Computed values

rev-vdW-DF2 predicts that solid Cr(C7H8)(C7H5N) (C7H8 has SMILES Cc1ccccc1, C7H5N has SMILES N#Cc1ccccc1) (molecular crystal, space group Pbca, 8 formula units per primitive cell) (remark: this method missed its lab check on differences between like compounds; probably too high, as the crystal has no thermal expansion or disorder) has a ΔS<sub>sub</sub>(298 K, 1 bar) of 205 J/(mol K).